{"compound": "melt-quenched amorphous InGaZnO4 (quench rate 270 K/ps)", "system": "In atom (bonded to 6 O; 3.59 Å from the defect) at an O vacancy holding two H (charge 0; as two H on metals; the missing O was bonded to 2 In, 1 Ga and 1 Zn; nearest metals Ga at 1.8 Å, In at 2.2 Å, In at 2.3 Å, Zn at 2.3 Å and In at 3.6 Å)", "method": "r2SCAN meta-GGA", "remark": "not checked against measurements; a learned potential made the glass; with the core hole its sign may differ", "initial-state contribution to the In 1s binding energy shift from the average over In atoms in the defect-free film [eV]": -0.10, "initial-state ΔBE(In 1s) vs. the same atom without the defect [eV]": 0.08}